First-principles data

PBE0 gives InGaAlBAs4 (space group I-4) a calculated Eg^dir of 2.266 eV.